Calculated properties

| Compound | System | Method | Remark | Activation energy Ea, referenced to the adsorbed state [eV] | ΔETS (relative to the separated reactants) [eV] | Reverse reaction barrier [eV] | Effective barrier, defined as the largest rise from any state to a later state [eV] |
|---|---|---|---|---|---|---|---|
| OH-terminated α-cristobalite SiO₂(101) (4.9 single silanols/nm²) | etch step (*O)2(*S)SiF + H(g) → (*O)(*S)SiF• + *OH (H• breaking the Si-O back bond, from the O side; S in place of one of the site's O neighbours), 1.63 nm² supercell | ωB97M-V//r²SCAN+rVV10 with a CCSD(T) cluster correction | this method missed its lab check on barriers; a lower path may exist; semilocal DFT tends to lower or remove radicals' barriers | 1.89 | 1.88 | 0.92 | 1.89 |